crystal; symmetry; system; functional; remark; hole eff. mass (directional harmonic avg.) [m_e]
ScMnCl5; C2/c; -; DFT (PBEsol); doubtful; 1.965
Ir₂Cd₂RbKCl₁₂; C2; ε = +2% along [100], all other strain components zero; DFT (r2SCAN); doubtful; 3.182
C₈H₁₈N₂Te₄; C2/m; +1.5% equibiaxial strain in (100); DFT-LDA; -; 1.107
Fr3KBr4; Cmmm; +3% uniaxial strain along [010]; DFT (r2SCAN); doubtful; 1.415
C₁₆H₁₂N₈Se₂; P-1; -; rVV10; doubtful; 3.141
LiN₃; R-3m; -; DFT (PBEsol); doubtful; 2.012
BeCaSrP₂; Cmc2₁; -; DFT (PBEsol); -; 0.390
KO; Cmce; -1.5% [100] uniaxial strain; DFT-LDA; doubtful; 3.362
MgGeTeO6; P312; -; SCAN; doubtful; 2.960
BiCaPO₆; P312; -; DFT (PBEsol); doubtful; 3.890
C₈H₁₈As₂O₄; C2/m; at 4 GPa; HSE06+D3; doubtful; 3.870
C6F4I2; P21/c; -; r2SCAN+rVV10+SOC; -; 1.826